DFT results

La₆Pd₇Bi₆ in Cm, no. 8, non-spin-polarized | r2SCAN | theoretical density: 9.31 g/cm³ | cohesive energy: 4.49 eV/atom
BaOs₂Ge₂ in I4/mmm, no. 139 | PBE | theoretical density: 10.42 g/cm³ | cohesive energy: 5.38 eV/atom | electronic density of states at the Fermi level N(EF): 0.62 per eV per atom
V₂Se in P4/nmm, no. 129 | r2SCAN | theoretical density: 6.10 g/cm³ | decomposition energy (negative if stable): 177 meV/atom | cohesive energy: 4.49 eV/atom | electronic density of states at the Fermi level N(EF): 0.52 per eV per atom
ZrFe₆Ga₆ in Immm, no. 71 | r2SCAN | theoretical density: 7.75 g/cm³ | decomposition energy (negative if stable): -27 meV/atom | cohesive energy: 4.17 eV/atom | electronic density of states at the Fermi level N(EF): 0.37 per eV per atom
GaCr₃S₆ in Imm2, no. 44 | r2SCAN | theoretical density: 3.74 g/cm³ | decomposition energy (negative if stable): -8 meV/atom | cohesive energy: 4.11 eV/atom
KTm(SO₄)₂ in C2/m, no. 12 | r2SCAN | theoretical density: 3.53 g/cm³ | decomposition energy (negative if stable): 8 meV/atom
Na₄CaMo₂S₆ in C2, no. 5 | r2SCAN | theoretical density: 2.96 g/cm³ | cohesive energy: 3.98 eV/atom
O'3-NaNiO₂ in C2/m, no. 12 | r2SCAN | theoretical density: 4.83 g/cm³ | decomposition energy (negative if stable): -35 meV/atom | cohesive energy: 4.26 eV/atom [expt.: density = 4.72 g/cm³ (monoclinic low-temperature form)]